Computed values

Within DFT-PBE, O8TaV3 in No. 65 is found to have a density of 6.048 g/cm³, a mean distance to the nearest neighbour of 1.957 Å, a lattice constant a of 6.552 Å, a lattice constant b of 6.590 Å, a lattice constant c of 5.873 Å and a mean distance from the V site to its 6 nearest neighbours of 1.961 Å.
Within DFT-PBE, AuCa6Mg in No. 12 is found to have a density of 2.757 g/cm³, a mean distance to the nearest neighbour of 3.180 Å, a lattice constant a of 12.43 Å, a lattice constant b of 5.800 Å, a lattice constant c of 8.148 Å and a β of the conventional cell of 108.8 °.